DFT results

| Formula | Space group | Case | Functional | Remark | Result |
|---|---|---|---|---|---|
| beta-nickel monoaluminide | - | Mn dopant on a Ni site (Mn_Ni), 1 in every 16 substituted | PBEsol | - | density of states within about 0.4 eV of the Fermi energy 0.498 states/eV per atom |
| ordered Cs0.75K0.25Cl | Cmmm | neutral K vacancy (V_K), relative to the pure elements, supercell of 32 atoms | HSE06 | doubtful: it includes the strain energy of another functional's geometry | ΔEf 5.9 eV |
| MgAgP | F-43m | (110) surface, 10.7 Å film | PET-OMat-S (machine-learned potential) | - | E_surf 0.6 J/m^2 |
| Mg2NF | I41/amd | (001) face, film 5.0 angstroms in thickness | PBEsol | - | E_surf 0.9 J/m^2 |